{"formula": "monoclinic ZnTi(BO3)2", "sg": "P21/c, #14", "case": "Zn-site vacancy", "xc": "r²SCAN with HSE06 band edges", "unpaired electrons (charge +2)": 0.00, "unpaired electrons (charge +1)": 1, "unpaired electrons (charge 0)": 0.00, "unpaired electrons (charge -1)": 1, "unpaired electrons (charge -2)": 0.00}
{"formula": "cubic dysprosia", "sg": "Ia-3, #206", "case": "Co interstitial", "xc": "r²SCAN with HSE06 band edges", "unpaired electrons (charge +4)": 1, "unpaired electrons (charge +3)": 0.00, "unpaired electrons (charge +2)": 3, "unpaired electrons (charge +1)": 2, "unpaired electrons (charge 0)": 1, "unpaired electrons (charge -1)": 0.00}